First-principles data

| crystal | symmetry | case | method | remark | result |
|---|---|---|---|---|---|
| Mg5ZnGa4 | P4/mmm | neutral Zn vacancy, 40-atom cell, from the pure elements | DFT (r2SCAN) | doubtful | defect formation enthalpy ΔH_f 0.26 eV |
| delta′-dititanium nitride | - | As_Ti, 1 in 20 | PET-MAD-S 1.6 (machine-learned potential) | - | energy of substitution 2.91 eV |
| Mg₂VO₃ | Immm | S_O (site 2 of 2), 1 in 18 | mBEEF | - | M_tot per cell 0.000 μB; maximum local spin moment 2.603 μB |
| Ca₃Pt₄Ga₂ | C2/m | - | SevenNet-l3i5 (machine-learned potential) | - | G_Hill 26.32 GPa; modulus of elasticity (Hill average) 71.04 GPa; Voigt-Reuss-Hill Poisson ratio ν_VRH 0.349; v_L (polycrystal) 3.561 km/s; shear sound speed (polycrystalline) 1.714 km/s; Debye temperature Θ_D from the average sound velocity 206.6 K |
| MgLa₄Zn | P4/mmm | V_Mg⁰, 24-atom cell, from the pure elements | DFT (r2SCAN) | - | defect formation enthalpy ΔH_f 1.12 eV |
| Sr₃In₂P₄ (001) | Pnnm | 4.3 Å film | DFT (r2SCAN) | - | surface energy 0.78 J/m2 |
| CrPS₃Te | C2/m | two-dimensional structure, 2 layers | mTASK | - | maximum local spin moment 3.451 μB |
| VSn₂PtS₇Te | Cm | - | rMGGAC | - | net magnetic moment μ 0.12 μB per atom |
| Zr₄AlAs (101) | P4/mcc | 6.3 Å film | DFT (r2SCAN) | - | mean density of states in a window of roughly ±0.2 eV centred on E_F 0.958 states/eV per atom |
| HfTiN | P3m1 | - | hybrid DFT (HSE06) | doubtful: it includes the strain energy of another functional's geometry | ΔE_f -1.29 eV atom⁻¹ |
| Ti3Al | I4/mmm | (100) surface, 5.9 Å film | hybrid DFT (HSE06) | - | E_vac − E_F 3.77 eV |
| Sr₂PtZn₃Ga₄ | P4̄m2 | V_Ga⁰ (site 3 of 3), 30-atom cell | hybrid DFT (HSE06) | - | mean density of states in a window of roughly ±0.4 eV centred on E_F 0.358 states/eV per atom |
| MgScNi | P4/mmm | Oᵢ⁰, 24-atom cell, from the pure elements | DFT-PBEsol | - | defect formation enthalpy ΔH_f -4.21 eV |
| MgCdZnTe₃ (010) | Imm2 | 6.7 Å film | mTASK | - | IP 5.50 eV |
| magnesium dicarbide (MgC₂) | P4₂/mnm | Br_Mg, 1 in 16 | DFT (r2SCAN) | doubtful | calculated largest E_g near the Fermi energy 1.186 eV |
| Ba₂SeTe (001) | Pmmn | 9.6 Å film | hybrid DFT (HSE06) | - | IP 4.55 eV |
| Sn2GeSiO8 | P2/m | - | DFT-PBEsol | - | bulk modulus K 225 GPa |
| FeNi₂GeO₆ | R3 | V_Ge⁰, 40-atom cell, from the pure elements | MS1 | doubtful: it includes the strain energy of another functional's geometry | defect formation enthalpy ΔH_f 5.60 eV |
| HfCoSi | Pnma | - | hybrid DFT (HSE06) | - | mean density of states in a window of roughly ±0.4 eV centred on E_F 0.488 states/eV per atom |
| Sr₄Ca₄Si₃Ge | I4mm | - | DFT (LDA) | doubtful: the gap is so narrow that the bands may be inverted | m_e* 0.32 m_0 |
| CaPtP | Pmc2₁ | V_Pt⁰ (site 1 of 2), 24-atom cell | DFT (r2SCAN) | - | mean outward displacement of first-shell atoms from the defect site -0.003 angstrom; maximum host-atom displacement Δr_max 0.243 angstrom |
| ZrMoGe | Pnma | - | DFT-PBEsol | - | mean density of states in a window of roughly ±0.4 eV centred on E_F 0.482 states/eV per atom |
| Ba₄HfSnRu₂O₁₂ | R3̄m | - | MACE-MPA-0 (machine-learned potential) | - | G_Hill 20.77 GPa; modulus of elasticity (Hill average) 58.22 GPa; second-order elastic constant C11 175.3 GPa; second-order elastic constant C12 65.32 GPa; second-order elastic constant C13 58.16 GPa; second-order elastic constant C33 172.6 GPa |
| Li₂CaHfF₈ | I4̄ | Hᵢ⁰, 24-atom cell | hybrid DFT (HSE06) | doubtful | maximum local spin moment 0.729 μB |